First-principles data

Task: estimate the r2SCAN meta-GGA result for a neutral oxygen vacancy defect (VO) in beta-TaBiO4.
Answer: net magnetic moment of the vacancy supercell relative to the pristine supercell 0.00 μ_B

Task: estimate the r²SCAN+U result for a neutral vanadium vacancy defect (Va(V)) in VTi2O4 (C2/m).
Answer: net magnetic moment of the vacancy supercell relative to the pristine supercell -5 μ_B

Q: What does r²SCAN+rVV10 give for a neutral zinc vacancy defect (VZn) in chalcopyrite ZnGeSb2?
A: The net magnetic moment of the vacancy supercell relative to the pristine supercell is 0.00 μ_B.

Task: estimate the r2SCAN meta-GGA result for a neutral oxygen vacancy defect (VO) in ReTaLa3O10 (Cm).
Answer: net magnetic moment of the vacancy supercell relative to the pristine supercell 0.00 μ_B